Computed values

According to DFT (PBEsol), SrAu2AgGe (Imm2) has a theoretical band gap of 0.0 eV.